compound	functional	remark	result
electron-capture-induced dissociation of vapor-phase Mo(N<sub>2</sub>) into N<sub>2</sub> and Mo⁻	PBE0-D3(BJ)//ωB97X-D3(BJ)	not checked against measurements	thermochemical threshold energy at 0 K -0.33 eV
gas-phase ligand exchange between MoO<sub>2</sub>I<sub>2</sub> and Al(CH<sub>3</sub>)<sub>2</sub>Cl to form MoO<sub>2</sub>ClI and Al(CH<sub>3</sub>)<sub>2</sub>I	collision-limit rate theory on PW6B95-D3(BJ)//ωB97X-D3(BJ)	not checked against measurements; no saddle was found, and the real rate may be far lower	log10 of an upper bound on the rate constant in cm³ molecule⁻¹ s⁻¹ (100 °C, high-pressure limit) -11.6; log10 of an upper bound on the rate constant in cm³ molecule⁻¹ s⁻¹ (200 °C, high-pressure limit) -11.1; log10 of an upper bound on the rate constant in cm³ molecule⁻¹ s⁻¹ (300 °C, high-pressure limit) -10.7; log10 of an upper bound on the rate constant in cm³ molecule⁻¹ s⁻¹ (400 °C, high-pressure limit) -10.5